DFT results

A C atom (bonded to 3 H and N) of intact adsorbed HNEtMe on amorphous HfO2 with 6.7 OH per nm² (coverage 0.84 per nm²) was studied in HSE06 ΔSCF on r2SCAN+rVV10 geometries (remark: not checked against measurements; one small patch, and a learned potential made the glass), where its core-level C 1s binding-energy shift (relative to C bonded to 3 H and N in gaseous HNEtMe) equals -0.82 eV. Within HSE06 ΔSCF on r2SCAN+rVV10 geometries, a C atom (in C4F6; bonded to 2 F and C) of reacted hexafluorobutadiene (inserted into a surface Ge-Si bond) on dimer-reconstructed Si₀.₅Ge₀.₅(100) bearing OH on Si and H on Ge in all dimers, in an alternating left-right pattern along the row (coverage 0.82 per nm²) (remark: not checked against measurements; one random arrangement of the alloy; other products may be lower; less sure, as electrons probably drifted into a level that the hole pulls down) is found to have a core-level C 1s binding-energy shift (relative to C bonded to 2 F and C in gaseous C4F6) of -2.17 eV. A C atom (in C2H6N; bonded to 3 H and N; one of 2 alike) of reacted Ta(NMe2)5 (split into C8H24N4Ta (on Mo) and C2H6N (on Mo)) on adsorbate-free Mo(110) (coverage 0.89 per nm²) was studied in r2SCAN ΔSCF on r2SCAN+rVV10 geometries (remark: not checked against measurements; other products may be lower), where its core-level C 1s binding-energy shift (relative to C bonded to 3 H and N in gaseous Ta(NMe2)5, after adding the adsorbate-free surface's work function) equals -0.60 eV. Within RPBE ΔSCF on r2SCAN+rVV10 geometries, a C atom (in C8H21HfO4; bonded to 2 H, O and C; C-O 1.45 Å, C-C 1.51 Å) of reacted Hf(OEt)4 (turned into C8H21HfO4 (with H from the slab, on Ru)) on Ru(0001) with 1 ML of H in fcc sites (coverage 0.63 per nm²) (remark: not checked against measurements; other products may be lower) is found to have a core-level C 1s binding-energy shift (relative to C bonded to 2 H, O and C in gaseous Hf(OEt)4, after adding the adsorbate-free surface's work function) of -0.42 eV. Within RPBE ΔSCF on r2SCAN+rVV10 geometries, a C atom (bonded to 3 H and N; one of 8 alike) of intact adsorbed Hf(NMe2)4 on clean cubic TaN(100) in a distorted geometry (coverage 0.65 per nm²) (remark: not checked against measurements; the thin slab distorts; the surface is metastable, as it has a lower form; the slab is probably too thin, so it may be 0.4 eV off; the hole is probably overscreened in this small cell; a charge-transfer final state, so the main line may lie higher) is found to have a core-level C 1s binding-energy shift (relative to C bonded to 3 H and N in gaseous Hf(NMe2)4, a mean over 8 such atoms, after adding the adsorbate-free surface's work function) of -0.68 eV. A C atom (bonded to H and 2 C, and to Pd of the surface; one of 3 alike) of intact adsorbed pyridine on bare Pd(111) (coverage 0.95 per nm²) was studied in RPBE ΔSCF on r2SCAN+rVV10 geometries (remark: not checked against measurements), where its core-level C 1s binding-energy shift (relative to C bonded to H and 2 C in gaseous pyridine, a mean over 3 such atoms, after adding the adsorbate-free surface's work function) equals -1.41 eV. Within RPBE ΔSCF on r2SCAN+rVV10 geometries, a C atom (bonded to O and Co, and to Cu of the surface; one of 4 alike) of intact adsorbed Co2(CO)8 on adsorbate-free Cu(111) (coverage 1.14 per nm²) (remark: not checked against measurements; at best metastable, as a reacted form is lower) is found to have a core-level C 1s binding-energy shift (relative to C bonded to O and Co in gaseous Co2(CO)8, a mean over 6 such atoms, after adding the adsorbate-free surface's work function) of -3.09 eV. A C atom (in C5H7O2; bonded to O and 2 C; one of 2 alike) of the adsorbed product of the step Cu(acac)2 → Cu(acac)* + acac* on adsorbate-free Ir(111) (coverage 0.98 per nm²) was studied in RPBE ΔSCF on r2SCAN+rVV10 geometries (remark: not checked against measurements; the product may have lower forms), where its core-level C 1s binding-energy shift (relative to C bonded to 4 H in gaseous CH4, after adding the adsorbate-free surface's work function) equals -0.04 eV. Within HSE06 ΔSCF, a C atom (bonded to 4 Si at 1.88 Å; 3.1 Å from the defect's centre; 3.7 Å into the 4H-SiC from the interface) at a C vacancy (charge 0; 6.9 Å into the 4H-SiC from the interface) in a stack of SiO₂ on (11-20)-oriented SiC (4H polytype) (remark: atoms' shifts narrowly missed their lab check; one small model of the interface) is found to have a core-level C 1s binding-energy shift (relative to the same atom without the defect) of -0.14 eV. Within r2SCAN ΔSCF on r2SCAN+rVV10 geometries, a C atom (in C2H6N; bonded to 3 H and N; one of 2 alike) of the adsorbed product of the step SiH(NMe2)3 → SiH(NMe2)2* + NMe2* on bare TiN(100) (coverage 0.86 per nm²) (remark: not checked against measurements; the program warned about the relaxation's electronic state; the product may have lower forms; the hole is probably overscreened in this small cell) is found to have a core-level C 1s binding-energy shift (relative to C bonded to 3 H and N in gaseous SiH(NMe2)3, after adding the adsorbate-free surface's work function) of -2.37 eV and a final-state (screening) part of the C 1s shift (relative to C bonded to 3 H and N in gaseous SiH(NMe2)3, after adding the adsorbate-free surface's work function) of -2.04 eV. Within HSE06 ΔSCF on r2SCAN+rVV10 geometries, a C atom (bonded to H and 2 C) of intact adsorbed acetylacetone (enol) on bare α-Al2O3(1-102) (coverage 0.82 per nm²) (remark: not checked against measurements; at best metastable, as a reacted form is lower) is found to have a core-level C 1s binding-energy shift (relative to C bonded to H and 2 C in gaseous Hacac) of 0.77 eV. Within r2SCAN ΔSCF on r2SCAN+rVV10 geometries, a C atom (in C6H18N3Zr; bonded to 3 H and N; C-N 1.46 Å) of reacted Zr(NMe2)4 (split into C6H18N3Zr (on O and Zr) and C2H6N (on Zr)) on bare monoclinic ZrO2(-111) (coverage 0.75 per nm²) (remark: not checked against measurements; other products may be lower) is found to have a core-level C 1s binding-energy shift (relative to C bonded to 3 H and N in gaseous Zr(NMe2)4, a mean over 8 such atoms) of -0.93 eV, an initial-state part of the C 1s shift (relative to C bonded to 3 H and N in gaseous Zr(NMe2)4, a mean over 8 such atoms) of 0.33 eV and a final-state (screening) part of the C 1s shift (relative to C bonded to 3 H and N in gaseous Zr(NMe2)4, a mean over 8 such atoms) of -1.26 eV. A C atom (in C2H6N; bonded to 3 H and N; one of 2 alike) of reacted HfCp(NMe2)3 (split into C9H17FHfN2 (with F from the slab, with no bond to the surface) and C2H6N (on Si)) on F-terminated Si(100)-(2×1) (one F per dimer atom) (coverage 0.85 per nm²) was studied in HSE06 ΔSCF on r2SCAN+rVV10 geometries (remark: not checked against measurements; other products may be lower), where its core-level C 1s binding-energy shift (relative to C bonded to 3 H and N in gaseous HfCp(NMe2)3) equals 0.40 eV. A C atom (in CH3; bonded to 3 H, and to Ti of the surface; one of 2 alike) of the adsorbed product of the step AlMe2* → AlMe* + Me* (earlier: AlMe3 monomer dissociates at its bond to Me) on pristine (101) facet of anatase TiO₂ (coverage 0.86 per nm²) was studied in r2SCAN ΔSCF on r2SCAN+rVV10 geometries (remark: not checked against measurements; the product may have lower forms), where its core-level C 1s binding-energy shift (relative to C bonded to 3 H and Al in gaseous AlMe3) equals -1.52 eV, its initial-state part of the C 1s shift (relative to C bonded to 3 H and Al in gaseous AlMe3) equals 0.36 eV and its final-state (screening) part of the C 1s shift (relative to C bonded to 3 H and Al in gaseous AlMe3) equals -1.88 eV. A C atom (in C2H5; bonded to 3 H and C) of the adsorbed product of the step ZnEt2 → ZnEt* + Et* on adsorbate-free Ag(111) (coverage 0.87 per nm²) was studied in RPBE ΔSCF on r2SCAN+rVV10 geometries (remark: not checked against measurements; the product may have lower forms), where its core-level C 1s binding-energy shift (relative to C bonded to 3 H and C in gaseous ZnEt2, after adding the adsorbate-free surface's work function) equals -1.90 eV. A C atom (bonded to 2 H, N and C; C-N 1.45 Å, C-C 1.53 Å; one of 2 alike) of intact adsorbed SiH2(NEt2)2 on amorphous InGaZnO4 with 6.9 OH per nm² (coverage 0.43 per nm²) was studied in PBEsol ΔSCF on r2SCAN+rVV10 geometries (remark: not checked against measurements; one small patch, and a learned potential made the glass; the surface is metastable, as it has a lower form; at best metastable, as a reacted form is lower; a bond of the surface opens), where its core-level C 1s binding-energy shift (relative to C bonded to 2 H, N and C in gaseous SiH2(NEt2)2) equals -0.95 eV.